Q: What does DFT-PBE give for CoNiAl2 [P4/mmm] (-3.6% biaxial strain in the (110) plane, other dimensions held)?
A: The net spin moment is 0.06 μ_B/atom.